First-principles data

Task: estimate the r2SCAN result for the 11 non-hydroxyl O atoms (those within 4 Å of the defect) at interstitial H (charge +1; as a hydroxyl; nearest metals Zn at 2.5 Å, In at 2.5 Å, In at 2.6 Å, Ga at 2.7 Å and In at 3.1 Å) in amorphous In-Ga-Zn oxide (In:Ga:Zn = 2:1:1) (remark: not checked against measurements; a learned potential made the glass; without the cell's charged background, about 0.2 eV higher per unit of positive charge).
Answer: site-averaged initial-state O 1s CLBE shift relative to the same sites without the defect 0.08 eV

Task: estimate the r2SCAN result for the 11 O atoms (those within 4 Å of the defect) at interstitial H (charge -1; as H on metal; nearest metals Zn at 1.8 Å, In at 1.8 Å, Ga at 2.5 Å, Ga at 3.1 Å and In at 3.2 Å) in a-InGaZnO (In:Ga:Zn = 2:2:1) (remark: not checked against measurements; a learned potential made the glass; usually not the lowest form at this charge; without the cell's charged background, about 0.2 eV higher per unit of positive charge).
Answer: site-averaged initial-state O 1s CLBE shift relative to the same sites without the defect -0.27 eV

Task: estimate the r2SCAN result for the 10 O atoms (those within 4 Å of the defect) at an O vacancy (charge +2; the missing O was bonded to 2 Ga and 1 Zn; nearest metals Ga at 2.3 Å, Zn at 2.7 Å, Ga at 3.2 Å, Ga at 3.4 Å and Zn at 3.5 Å) in a-InGaZnO (In:Ga:Zn = 1:3:2) (remark: not checked against measurements; a learned potential made the glass; without the cell's charged background, about 0.2 eV higher per unit of positive charge).
Answer: site-averaged initial-state O 1s CLBE shift relative to the same sites without the defect 0.27 eV

Q: What does r2SCAN give for the 19 non-hydroxyl O atoms (those within 4 Å of the defect) at an O vacancy holding two H (charge +2; as one H on metal and a hydroxyl; the missing O was bonded to 2 Ga and 1 Zn; nearest metals Ga at 1.8 Å, Ga at 1.9 Å, Zn at 2.5 Å, Zn at 3.9 Å and Ga at 3.9 Å) in a-InGaZnO4 (remark: not checked against measurements; a learned potential made the glass; without the cell's charged background, about 0.2 eV higher per unit of positive charge)?
A: The site-averaged initial-state O 1s CLBE shift relative to the same sites without the defect is 0.08 eV.

Task: estimate the r2SCAN result for the 12 O atoms (those within 4 Å of the defect) at interstitial H (charge -1; as H on metal; nearest metals Zn at 1.6 Å, Zn at 1.7 Å, Ga at 3.1 Å, In at 3.3 Å and In at 3.3 Å) in amorphous In-Ga-Zn oxide (In:Ga:Zn = 3:1:2) (remark: not checked against measurements; a learned potential made the glass; usually not the lowest form at this charge; without the cell's charged background, about 0.2 eV higher per unit of positive charge).
Answer: site-averaged initial-state O 1s CLBE shift relative to the same sites without the defect -0.12 eV

Q: What does r2SCAN give for the 11 O atoms (those within 4 Å of the defect) at an O vacancy (charge 0; the missing O was bonded to 2 In and 2 Zn; nearest metals Zn at 1.7 Å, In at 1.8 Å, In at 2.5 Å, Zn at 2.6 Å and Zn at 3.5 Å) in a-InGaZnO (In:Ga:Zn = 1:1:2) (remark: not checked against measurements; a learned potential made the glass)?
A: The site-averaged initial-state O 1s CLBE shift relative to the same sites without the defect is -0.03 eV.

Q: What does r2SCAN give for the 11 O atoms (those within 4 Å of the defect) at an O vacancy (charge 0; the missing O was bonded to 4 Zn; nearest metals Zn at 1.5 Å, Zn at 1.8 Å, Zn at 2.0 Å, Zn at 2.4 Å and Zn at 3.2 Å) in amorphous oxide of In and Zn in the atomic ratio 1:5 (remark: not checked against measurements; a learned potential made the glass)?
A: The site-averaged initial-state O 1s CLBE shift relative to the same sites without the defect is 0.04 eV.

Task: estimate the r2SCAN result for the 13 O atoms (those within 4 Å of the defect) at an O vacancy (charge 0; the missing O was bonded to 1 In and 3 Zn; nearest metals In at 1.5 Å, Zn at 1.7 Å, Zn at 2.4 Å, Zn at 2.4 Å and In at 3.4 Å) in amorphous oxide of In and Zn in the atomic ratio 1:1 (remark: not checked against measurements; a learned potential made the glass).
Answer: site-averaged initial-state O 1s CLBE shift relative to the same sites without the defect 0.07 eV

Task: estimate the r2SCAN result for the 10 non-hydroxyl O atoms (those within 4 Å of the defect) at interstitial H (charge -1; as a hydroxyl; nearest metals Zn at 2.4 Å, Zn at 2.7 Å, In at 2.7 Å, In at 2.7 Å and In at 2.8 Å) in amorphous In-Ga-Zn oxide (In:Ga:Zn = 1:3:6) (remark: not checked against measurements; a learned potential made the glass; metals trap two of the electrons, and in HSE06 such forms are almost never as stable as charge +1; includes a lasting rearrangement of the glass; without the cell's charged background, about 0.2 eV higher per unit of positive charge).
Answer: site-averaged initial-state O 1s CLBE shift relative to the same sites without the defect -0.17 eV

Task: estimate the r2SCAN result for the 13 O atoms (those within 4 Å of the defect) at an O vacancy (charge 0; the missing O was bonded to 3 Ga; nearest metals Ga at 1.5 Å, Ga at 1.7 Å, Ga at 2.2 Å, Ga at 3.3 Å and Ga at 3.5 Å) in a-Ga2O3 (remark: not checked against measurements; a learned potential made the glass).
Answer: site-averaged initial-state O 1s CLBE shift relative to the same sites without the defect 0.00 eV

Task: estimate the r2SCAN result for the 13 O atoms (those within 4 Å of the defect) at an O vacancy (charge 0; the missing O was bonded to 3 In and 1 Ga; nearest metals In at 1.7 Å, In at 2.0 Å, Ga at 2.2 Å, In at 2.7 Å and Ga at 3.3 Å) in amorphous In-Ga oxide (In:Ga = 2:1) (remark: not checked against measurements; a learned potential made the glass; includes a lasting rearrangement of the glass).
Answer: site-averaged initial-state O 1s CLBE shift relative to the same sites without the defect 0.30 eV

Task: estimate the PBEsol on HSE06 geometries result for the model's 17 O atoms bonded to two Si in the amorphous HfSiO4 in a stack of HfSiO4-covered Si(001) (remark: atoms' shifts narrowly missed their lab check; one small model of the interface).
Answer: ⟨ΔEB⟩ of O 1s (initial state, zero at the mean line inside the amorphous HfSiO4) 0.22 eV, minimum initial-state O 1s core-level shift relative to the mean line inside the amorphous HfSiO4 -0.39 eV and maximum initial-state O 1s core-level shift relative to the mean line inside the amorphous HfSiO4 0.71 eV

Task: estimate the r2SCAN result for the 13 O atoms (those within 4 Å of the defect) at an O vacancy holding one H (charge -1; as H on metal; the missing O was bonded to 2 In and 2 Zn; nearest metals Zn at 1.8 Å, In at 2.0 Å, In at 2.3 Å, Zn at 2.4 Å and Zn at 3.3 Å) in amorphous oxide of In and Zn in the atomic ratio 1:3 (remark: not checked against measurements; a learned potential made the glass; it may ionize in a larger cell; metals trap two of the electrons, and in HSE06 such forms are almost never as stable as charge +1; without the cell's charged background, about 0.2 eV higher per unit of positive charge).
Answer: site-averaged initial-state O 1s CLBE shift relative to the same sites without the defect -0.16 eV

Q: What does r2SCAN give for the 10 non-hydroxyl O atoms (those within 4 Å of the defect) at interstitial H (charge +1; as a hydroxyl; nearest metals Zn at 2.3 Å, Zn at 2.4 Å, Zn at 2.4 Å, Zn at 2.6 Å and Zn at 2.7 Å) in a-InGaZnO (In:Ga:Zn = 1:1:4) (remark: not checked against measurements; a learned potential made the glass; includes a lasting rearrangement of the glass; without the cell's charged background, about 0.2 eV higher per unit of positive charge)?
A: The site-averaged initial-state O 1s CLBE shift relative to the same sites without the defect is -0.04 eV.

Task: estimate the r2SCAN result for the 13 O atoms (those within 4 Å of the defect) at interstitial H (charge -1; as H on metal; nearest metals In at 1.8 Å, In at 1.9 Å, Zn at 3.1 Å, In at 3.3 Å and Ga at 3.3 Å) in a-InGaZnO (In:Ga:Zn = 4:1:1) (remark: not checked against measurements; a learned potential made the glass; usually not the lowest form at this charge; without the cell's charged background, about 0.2 eV higher per unit of positive charge).
Answer: site-averaged initial-state O 1s CLBE shift relative to the same sites without the defect -0.06 eV

Task: estimate the r2SCAN result for the 12 non-hydroxyl O atoms (those within 4 Å of the defect) at interstitial H (charge +1; as a hydroxyl; nearest metals In at 2.5 Å, In at 2.7 Å, In at 2.8 Å, Zn at 2.8 Å and In at 2.9 Å) in a-InGaZnO (In:Ga:Zn = 2:1:2) (remark: not checked against measurements; a learned potential made the glass; includes a lasting rearrangement of the glass; without the cell's charged background, about 0.2 eV higher per unit of positive charge).
Answer: site-averaged initial-state O 1s CLBE shift relative to the same sites without the defect 0.08 eV